{"compound": "β-ZrF₄(100) carrying one extra ZrF₄ formula unit", "system": "reaction Zr* + F* + SiCl4(g) → ZrCl* + SiFCl3(g) at the added Zr atom (originally bonded to 6 F), A = 1.54 nm² per surface cell", "method": "HSE06-D3(BJ)//r²SCAN+rVV10", "remark": "not checked against measurements", "reaction energy of the ligand's uptake [eV]": -0.23}
{"compound": "Al₂O₃(0001) (α phase, bare surface)", "system": "reaction Al(CF3COO)* + CF3COOH(g) → Al(CF3COO)2* + H* (on O) at a top Al atom (originally bonded to 3 O), A = 1.37 nm² per surface cell", "method": "rev-vdW-DF2//r²SCAN+rVV10", "remark": "not checked against measurements; a state may be metastable", "reaction energy of the ligand's uptake [eV]": -2.95}
{"compound": "β-ZrF4(100)", "system": "reaction Zr(OCH3)3* + F* + Si(CH3)3(OCH3)(g) → Zr(OCH3)4* + SiF(CH3)3(g) at a top Zr atom (originally bonded to 6 F), 1.54 nm² cell", "method": "RPBE//r²SCAN+rVV10", "remark": "not checked against measurements; a state may be metastable", "reaction energy of the ligand's uptake [eV]": 0.22}
{"compound": "bare bixbyite In2O3(111)", "system": "reaction InCl3* + PMe3(g) → InCl3(PMe3)* at a top In atom (originally bonded to 5 O), 1.78 nm² cell", "method": "ωB97M-V//r²SCAN+rVV10", "remark": "not checked against measurements; a state may be metastable; the last uptake includes an O atom's return to its site", "reaction energy of the ligand's uptake [eV]": -0.83}
{"compound": "ScF₃(100) (5-fold-coordinated site)", "system": "reaction Sc(CO)* + CO(g) → Sc(CO)2* at a top Sc atom (originally bonded to 5 F), A = 1.62 nm² per surface cell", "method": "rev-vdW-DF2//r²SCAN+rVV10", "remark": "not checked against measurements; a state may be metastable", "reaction energy of the ligand's uptake [eV]": 0.59}
{"compound": "chlorinated monoclinic HfO₂(-111) surface at a Cl coverage of 9.2 nm⁻²", "system": "reaction Hf* + Cl* + Hacac(g) → Hf(acac)* + HCl(g) at a top Hf atom (originally bonded to 4 O and 3 Cl), A = 1.31 nm² per surface cell", "method": "HSE06-D3(BJ)//r²SCAN+rVV10", "remark": "not checked against measurements; includes the strain of a crowded layer; may include a rearrangement of the surface", "reaction energy of the ligand's uptake [eV]": -0.88}
{"compound": "non-crystalline HfF₄", "system": "reaction Hf* + NH3(g) → Hf(NH3)* at a top Hf atom (originally bonded to 6 F), A = 1.39 nm² per surface cell", "method": "ωB97M-V//r²SCAN+rVV10", "remark": "not checked against measurements; one site of one small amorphous model", "reaction energy of the ligand's uptake [eV]": -1.72}
{"compound": "α-AlF3(01-12) at its fivefold site", "system": "reaction Al(Me2amd)* + F* + H(Me2amd)(g) → Al(Me2amd)2* + HF(g) (Me2amd = N,N'-dimethylacetamidinate) at a top Al atom (originally bonded to 5 F), 1.92 nm² cell", "method": "RPBE//r²SCAN+rVV10", "remark": "not checked against measurements; a state may be metastable", "reaction energy of the ligand's uptake [eV]": 2.51}
{"compound": "fluorinated wurtzite ZnO(10-10), with 11.9 F per nm²", "system": "reaction Zn* + TMEDA(g) → Zn(TMEDA)* (TMEDA = tetramethylethylenediamine) at a top Zn atom (originally bonded to 4 F and 1 O), 1.34 nm² cell", "method": "HSE06-D3(BJ)//r²SCAN+rVV10", "remark": "not checked against measurements; a state may be metastable; the surface is metastable, as it has a lower form", "reaction energy of the ligand's uptake [eV]": -1.79}
{"compound": "CuCl₂ (001)", "system": "reaction Cu(N2H4)* + N2H4(g) → Cu(N2H4)2* at a top Cu atom (originally bonded to 4 Cl), A = 1.67 nm² per surface cell", "method": "rev-vdW-DF2//r²SCAN+rVV10", "remark": "not checked against measurements; a lower magnetic state may exist; a state may be metastable; its electronic state is in doubt", "reaction energy of the ligand's uptake [eV]": -1.26}
{"compound": "(110)-oriented rutile TiO₂ with a bare surface", "system": "reaction Ti* + HCOOH(g) → Ti(HCOO)* + H* (on O) at a top Ti atom (originally bonded to 5 O), A = 1.15 nm² per surface cell", "method": "r²SCAN+rVV10", "remark": "not checked against measurements; sensitive to the slab's thickness", "reaction energy of the ligand's uptake [eV]": -2.21}
{"compound": "fluorinated β-Ga2O3(010), with 11.6 F per nm²", "system": "reaction Ga* + F* + CH3SH(g) → Ga(SCH3)* + HF(g) at a top Ga atom (originally bonded to 3 F and 2 O), 1.37 nm² cell", "method": "HSE06-D3(BJ)//r²SCAN+rVV10", "remark": "not checked against measurements; the surface is metastable, as it has a lower form", "reaction energy of the ligand's uptake [eV]": -1.10}
{"compound": "adatom-bearing Cu(111)", "system": "reaction Cu(tfac)* + Htfac(g) → Cu(tfac)2* + 0.5 H2(g) (tfac = trifluoroacetylacetonate) at the added Cu atom (originally bonded to 3 Cu), A = 1.37 nm² per surface cell", "method": "r²SCAN+rVV10", "remark": "not checked against measurements; a state may be metastable; crowded by its periodic images", "reaction energy of the ligand's uptake [eV]": -0.65}
{"compound": "LaF₃ (0001)", "system": "reaction La* + F* + Hhfac(g) → La(hfac)* + HF(g) at a top La atom (originally bonded to 9 F), A = 1.33 nm² per surface cell", "method": "r²SCAN+rVV10", "remark": "not checked against measurements", "reaction energy of the ligand's uptake [eV]": -0.35}
{"compound": "ZnF₂ (110)", "system": "reaction Zn* + F* + C2H6(g) → Zn(C2H5)* + HF(g) at a top Zn atom (originally bonded to 5 F), A = 1.65 nm² per surface cell", "method": "RPBE//r²SCAN+rVV10", "remark": "not checked against measurements; a state may be metastable", "reaction energy of the ligand's uptake [eV]": 2.42}
{"compound": "YF₃ (010)", "system": "reaction Y* + F* + HNMe2(g) → Y(NMe2)* + HF(g) at a top Y atom (originally bonded to 8 F), A = 1.66 nm² per surface cell", "method": "r²SCAN+rVV10", "remark": "not checked against measurements", "reaction energy of the ligand's uptake [eV]": 1.44}
{"compound": "F-terminated m-HfO₂(-111) (18.3 F nm⁻²)", "system": "reaction Hf(C2H5)2* + F* + C2H6(g) → Hf(C2H5)3* + HF(g) at a top Hf atom (originally bonded to already come out onto the surface, 6.3 Å from its site, and has 6 F), 1.31 nm² supercell with the surface rebuilt", "method": "RPBE//r²SCAN+rVV10", "remark": "not checked against measurements; the surface has many rebuilt forms, and lower ones may exist; the surface is metastable, as it has a lower form", "reaction energy of the ligand's uptake [eV]": 2.79}
{"compound": "LiF (100)", "system": "reaction Li* + CH3CN(g) → Li(CH3CN)* at a top Li atom (originally bonded to 5 F), A = 1.18 nm² per surface cell", "method": "r²SCAN+rVV10", "remark": "not checked against measurements", "reaction energy of the ligand's uptake [eV]": -0.34}